Simulation summary

formula & case & measured & method & remark & result \\
\hline
Zr at the [1-210](10-11) STGB in hcp Ru (tilt axis [1-210], boundary plane (10-11)) & one solute atom per 0.66 nm² & - & DFT (PBEsol) & only its sign in r2SCAN was checked against measurements & effect of solute on work of separation, per solute atom, Rice-Wang (positive = cohesion-enhancing, negative = embrittling), ground-state solute site on either fracture surface -1.08 eV \\
dissociation of adsorbed CH3NHCH2 into adsorbed CH3NHCH and H on the Al/Co-terminated CoAl(110) surface & - & - & RPBE//rev-vdW-DF2 & - & intrinsic activation energy of the surface step, from the adsorbed reactant 0.27 eV \\
aqueous species Zn(NH3)5²⁺ & trigonal bipyramidal, singlet & - & B3LYP-D4/C-PCM with no outer waters & - & max. harmonic vib. freq. 3568 cm-1 \\
indium zinc oxide (amorphous, 1 In per 3 Zn) & O atom (bonded to 2 In and 2 Zn at 1.93 to 2.31 Å), defect-free, quenched sample 4 & - & HSE06 on r2SCAN geometries & such values missed their lab check; a learned potential made the glass & ¹⁷O quadrupolar coupling constant C_Q 2.18 MHz \\
bond scission of adsorbed COOH that gives CO* and OH* on the Si-terminated (111) surface of CoSi2 & - & - & rev-vdW-DF2 & not checked against measurements & reaction energy with each species adsorbed separately -0.76 eV \\
amorphous SiO2 with 4.1 OH/nm² & reaction O-H* + (O)2Sn(NMe2)2* → (O)3Sn(NMe2)* + HNMe2 (later ligand exchange; following O-H* + Sn(NMe2)4 → O-Sn(NMe2)3* + HNMe2 and then O-H* + O-Sn(NMe2)3* → (O)2Sn(NMe2)2* + HNMe2; the grafted Sn is bonded to two O of the surface), 1.45 nm² cell & - & r2SCAN+rVV10 & may be largely strain; one patch of a glass that a learned potential made & Sn-O bond length of the newly formed bond in the product 1.99 Å \\
isolated Ca⁰–Ge⁰ atom pair & lowest electronic state found, head-on collision, by centre-of-mass energy & - & scalar-relativistic PBE0 & not checked against measurements & r_min at 1000 eV 0.525 Å; r_min at 3000 eV 0.3573 Å \\
tetragonal (P42/nmc) Hf0.5Zr0.5O2 doped with 6.25 at.% Ge (cation basis) & clamped to the polar phase's (001) plane at +2% biaxial strain, in its own lowest orientation, one quasi-random Hf15Zr15Ge2O64 cell & - & HSE06 on r2SCAN+rVV10 geometries & the same calculation in r2SCAN+rVV10 missed its lab check; the tetragonal cell is distorted, and is tetragonal only on average & energy relative to the polar orthorhombic Pca2_1 film -14.0 meV per formula unit \\
H_i point defect near the interface of a-Al2O3 on a-InGaZnO4 & 5.2 Å into the amorphous Al2O3 from interface 2, bonded to 1 O at charge +1, bonded to 1 Al at charge -1, Fermi level at the VBM of amorphous InGaZnO4, against H2 molecules & - & DFT (r2SCAN) & one site in one model; not checked against measurements & formation energy, charge state +1 -2.10 eV; formation energy, charge state 0 2.37 eV; formation energy, charge state -1 3.55 eV \\
Si (elemental silicon) & interstitial yttrium atom (Y(i)), net spin 2 μB at charge +1 and 3 μB at charge 0 & - & hybrid DFT (HSE06) & the spin is unsure; such values missed their lab check & emission linewidth at 0 K for electron capture by the +1 charge state 0.08 eV; luminescence band width at 0 K for capture of a hole by the defect with charge 0 0.10 eV \\
the second transition state in the aqueous oxidation of the Ge-Si bond of Ge(SiH3)(OH)2-SiH3 (a cluster model of SiGe) by H2SO5 & 3 further explicit waters, etchant at 1 mol/L, its parts already together, multistep oxidation; at this point: Si-O forms, Ge-Si breaks, O-O breaks and H transfer & - & B3LYP-D4/C-PCM & - & Ge-Si bond distance (bond to the leaving group) 2.502 Å; imaginary frequency magnitude 475 cm-1 \\
beta-yttrium(III) fluoride & germanium on the yttrium site (Ge(Y)) & - & hybrid DFT (HSE06) & - & closest germanium–fluorine distance, charge state +1 1.77 Å; magnitude of the Ge displacement from its lattice site for defect charge +1 0.46 Å; closest germanium–fluorine distance, charge state -1 2.20 Å; magnitude of the Ge displacement from its lattice site for defect charge -1 0.18 Å; closest germanium–fluorine distance, charge state -2 2.29 Å; magnitude of the Ge displacement from its lattice site for defect charge -2 0.36 Å \\
a-InGaZnO4 (low density, 5.24 g/cc) & Ga atom (bonded to 4 O; 3.03 Å from the defect) at interstitial H (charge +1; as a hydroxyl; nearest metals In at 2.6 Å, In at 2.7 Å, Ga at 3.0 Å, Ga at 3.1 Å and Zn at 3.1 Å) & - & DFT (r2SCAN) & not checked against measurements; a learned potential made the glass; without the cell's charged background, about 0.2 eV higher per unit of positive charge; with the core hole its sign may differ & Ga 1s XPS binding energy shift (initial-state approximation) referenced to the mean of all Ga sites in the defect-free film 0.14 eV; Ga 1s binding energy shift without final-state effects, relative to the same atom in the absence of the defect -0.03 eV \\
gas-phase reaction Rh(EtCp)(C2H4)2 + H2 → RhH(C2H4)2 + EtCpH & - & - & PBE0-D3(BJ) & - & absolute wavenumber of the transition state's imaginary normal mode 1113 cm-1; R(H-H) at the transition state, bond breaking 1.179 Å; interatomic distance between rhodium and carbon in the transition state, for the bond that breaks 2.721 Å; transition-state C-H bond length (bond being formed) 1.452 Å; transition-state Rh-H bond length (bond being formed) 1.621 Å \\
MgCp2 adsorbed on TiN(111), with a full layer of O in the places of the next N, and H on one O in three & coverage 1.08 per nm², intact & - & r2SCAN+rVV10 & an idealized termination & nearest nonbonded approach of adsorbate H to surface Ti 3.11 Å; largest Mg-C bond length change upon adsorption 0.030 Å \\
amorphous HfO2 with 6.7 OH/nm² & reaction C5H13O3Si* + H2O → C5H14O3Si + OH* at a full inhibitor layer of trimethoxy(propyl)silane (bound by Si(nPr)(OMe)3 + H* → SiC5H13O2* + CH4O; 2.5 per nm²), 1.19 nm² cell, gas at 10 Pa & - & transition-state theory on r2SCAN+rVV10 & this method missed its lab check on layers' densities and losses; one patch of a glass that a learned potential made; the loss may only thin the layer & log10(net TOF / s⁻¹) at 150 °C, without competing reactions -1.5; log10(net TOF / s⁻¹) at 250 °C, without competing reactions -1.1; log10(net TOF / s⁻¹) at 350 °C, without competing reactions -0.8; log10(net TOF / s⁻¹) at 450 °C, without competing reactions -0.6 \\
rhombohedral tetraaluminium tricarbide & - & formation enthalpy = -50 kcal/mol & RPBE//rev-vdW-DF2 & not checked against measurements & E_form -0.08 eV atom⁻¹ \\
aqueous etching reaction in which HF acts with HCl to split the Si–N bond of Si(OH)3-N(SiH3)2 (a model cluster for Si3N4) & 3 further explicit waters, etchant at 1 mol/L, its parts already together, associative path & - & PBE0-D3(BJ)/SMD//B3LYP-D4 & this method missed its lab check; ωB97M-V's Si-N barriers are far below those from measured etch rates & activation free energy at 25 °C (largest rise from the reactants or any earlier minimum) 56.9 kJ/mol; log10 of the per-bond transition state theory rate in s⁻¹ at 25 °C with 1 M preformed etchant complex 2.8 \\
the reaction CO* → C* + O* on Mo(110) precovered with 7.1 CO per nm² & 1.12 nm² cell & - & RPBE//rev-vdW-DF2 & the layer rearranges into a higher form than its reference, and a lower one may exist; the barrier may be too high, as the path starts above the reactants' lowest state & reverse activation barrier from the separately adsorbed products 2.49 eV \\
4H-carborundum & hydrogen-chlorine pair (H(i)–Cl(C)), 4H polytype, charge +1, C1 symmetry, local vibrational mode: the highest of 3, mainly a stretch of Si-H & - & DFT (r2SCAN) & - & H→D isotope shift of the defect's harmonic vibrational frequency -657.0 cm-1; harmonic isotopic frequency ratio ω_H/ω_D (D substituted for the H atom of the defect) 1.397 \\
gas-phase reaction Nb(NMe2)5 + HF → NbF(NMe2)4 + HNMe2 & - & - & r2SCAN-D4//PBE0-D3(BJ) & not checked against measurements; the reactants first form a complex; the barrier from the reactants' complex may be much higher & enthalpy of activation, ΔH‡, at T = 298 K for a single step, with separated reactants as the zero of enthalpy -55.4 kJ/mol \\
a-InGaZnO (In:Ga:Zn = 2:2:1) & In atom (bonded to 6 O; 3.06 Å from the defect) at interstitial H (charge -1; as a hydroxyl; nearest metals Ga at 2.7 Å, In at 2.7 Å, In at 2.8 Å, In at 2.9 Å and In at 3.1 Å) & - & LAK on r2SCAN geometries & such values missed their lab check, which had only other elements; a learned potential made the glass; metals trap two of the electrons, and in HSE06 such forms are almost never as stable as charge +1 & ¹¹⁵In NMR quadrupolar coupling parameter C_Q 213 MHz \\
pseudomorphic Pt/Rh(100) & 3 monolayers & - & r2SCAN+rVV10 & - & work function, φ 5.89 eV; shortest distance between the first layer and substrate Rh atoms 2.73 Å; Bader atomic charge averaged over the first layer -0.10 e; absolute Hirshfeld spin moment per atom of the top layer 0.00 μB; d-band center (ε_d) of the topmost layer relative to E_F -2.34 eV \\
gaseous IrHCl⁻ & triplet, anion of: chlorohydridoiridium & - & PBE0-D3(BJ)//ωB97X-D3(BJ) & the singlet is spin-contaminated, so the true gap is probably about twice this & electronic energy of the singlet state with respect to the triplet state 0.38 eV \\